Simulation summary

compound  symmetry  system  method  remark  result
Ni3Fe  I4/mmm, No. 139  constrained to the Ni3Al lattice  CHGNet 0.3.0 (machine-learned potential)  -  Voigt–Reuss–Hill shear modulus 38.71 GPa; isotropic Young's modulus in the Voigt–Reuss–Hill (VRH) scheme 105.8 GPa; elastic constant C11 157.8 GPa; elastic constant C12 118.6 GPa; elastic constant C13 119.9 GPa; elastic constant C33 156.2 GPa
CsGeBiBr6  P312, No. 149  -  PET-OMAD-S (machine-learned potential)  -  Voigt–Reuss–Hill shear modulus 3.93 GPa; isotropic Young's modulus in the Voigt–Reuss–Hill (VRH) scheme 10.69 GPa; elastic constant C11 19.10 GPa; elastic constant C12 11.34 GPa; elastic constant C13 8.83 GPa; elastic constant C33 18.27 GPa
Sr2Pt3LiAs4  P-4m2, No. 115  -  PET-OMAD-S (machine-learned potential)  -  Voigt–Reuss–Hill shear modulus 30.64 GPa; isotropic Young's modulus in the Voigt–Reuss–Hill (VRH) scheme 83.00 GPa; elastic constant C11 124.9 GPa; elastic constant C12 69.24 GPa; elastic constant C13 85.19 GPa; elastic constant C33 132.0 GPa
Cs2RbAgF6  Fm-3m, No. 225  -  LDA  doubtful: the cell is unstable against strain in DFT  Voigt–Reuss–Hill shear modulus 9.41 GPa; isotropic Young's modulus in the Voigt–Reuss–Hill (VRH) scheme 26.53 GPa; elastic constant C11 69.78 GPa; elastic constant C12 38.71 GPa; elastic constant C44 6.65 GPa; ν_H 0.410
C2H9N4O4As  Cc, No. 9  -  SevenNet-0+D3(BJ) (machine-learned potential)  -  Voigt–Reuss–Hill shear modulus 5.73 GPa; isotropic Young's modulus in the Voigt–Reuss–Hill (VRH) scheme 15.23 GPa; ν_H 0.329
Hg4Zn2SeTe5  Cm  -  PET-MAD-S 1.6 (machine-learned potential)  -  Voigt–Reuss–Hill shear modulus 15.94 GPa; isotropic Young's modulus in the Voigt–Reuss–Hill (VRH) scheme 42.50 GPa; ν_H 0.333; polycrystalline longitudinal sound velocity 2.988 km s⁻¹; polycrystalline shear wave velocity 1.495 km s⁻¹; Debye temperature (elastic) 157.2 K
Ti7Te  Fm-3m  -  MACE-MPA-0 (machine-learned potential)  -  Voigt–Reuss–Hill shear modulus 31.02 GPa; isotropic Young's modulus in the Voigt–Reuss–Hill (VRH) scheme 85.53 GPa; elastic constant C11 126.3 GPa; elastic constant C12 112.8 GPa; elastic constant C44 74.29 GPa; ν_H 0.379
LuC2  C2/m, No. 12  -  PET-OMat-S (machine-learned potential)  -  Voigt–Reuss–Hill shear modulus 70.90 GPa; isotropic Young's modulus in the Voigt–Reuss–Hill (VRH) scheme 175.5 GPa; ν_H 0.238; polycrystalline longitudinal sound velocity 4.803 km s⁻¹; polycrystalline shear wave velocity 2.817 km s⁻¹; Debye temperature (elastic) 402.5 K
PtAl4Si  P4/mmm, No. 123  -  PET-OMat-S (machine-learned potential)  -  Voigt–Reuss–Hill shear modulus 37.50 GPa; isotropic Young's modulus in the Voigt–Reuss–Hill (VRH) scheme 98.97 GPa; elastic constant C11 151.8 GPa; elastic constant C12 65.74 GPa; elastic constant C13 69.62 GPa; elastic constant C33 115.3 GPa
In2Al3P4Sb  Cm, No. 8  -  PET-MAD-S 1.6 (machine-learned potential)  -  Voigt–Reuss–Hill shear modulus 35.76 GPa; isotropic Young's modulus in the Voigt–Reuss–Hill (VRH) scheme 91.12 GPa; ν_H 0.274; empirical Vickers hardness estimate 5.400 GPa; polycrystalline longitudinal sound velocity 5.463 km s⁻¹; polycrystalline shear wave velocity 3.048 km s⁻¹
In5Ga2N7  R3m, No. 160  -  r²SCAN  -  Voigt–Reuss–Hill shear modulus 62.43 GPa; isotropic Young's modulus in the Voigt–Reuss–Hill (VRH) scheme 164.5 GPa; elastic constant C11 247.5 GPa; elastic constant C12 102.7 GPa; elastic constant C13 88.68 GPa
Ga3InN2As2  Pm, No. 6  -  MACE-MPA-0 (machine-learned potential)  -  Voigt–Reuss–Hill shear modulus 30.97 GPa; isotropic Young's modulus in the Voigt–Reuss–Hill (VRH) scheme 80.49 GPa; ν_H 0.300; empirical Vickers hardness estimate 4.676 GPa; polycrystalline longitudinal sound velocity 4.308 km s⁻¹; polycrystalline shear wave velocity 2.304 km s⁻¹